First-principles data

Cr-Co-Rh compound Cr4CoRh (space group Pmma, No. 51), SL with (m, n) = (2, 2); GGA-PBEsol; formation energy from the elements 0.1 eV per atom
Al-Ag compound AlAg (space group P-3m1, No. 164), SL with (m, n) = (2, 2); PET-MAD-S 1.6 (machine-learned potential); modulus of rigidity (Hill average) 29.06 GPa; VRH Young's modulus 78.95 GPa; Voigt-Reuss-Hill Poisson ratio ν_VRH 0.358; polycrystalline P-wave velocity 4.417 km s⁻¹; transverse acoustic velocity vT in polycrystalline form 2.076 km s⁻¹; ΘD (elastic) 272.7 K